Task: estimate the r2SCAN result for NiGe in Pmmn (remark: without LO-TO splitting).
Answer: ω_max(Γ) 247 cm⁻¹